With PBEsol+DMFT at 600 K with a fixed double counting, we obtain for TiAu4 [I4/m] (double counting: fixed, bands: pbesol, kelvin: 600) a magnetic ions' share of the states at the poorer edge of the gap by DMFT, taken as 0 if there is no gap or a wide band sets it of 0.00 %.
With r2SCAN, we obtain for GeS [#198] a bulk modulus of 29 GPa. When GeS (alpha-SnS type, Pnma) is measured, the bulk modulus is 40.7 GPa.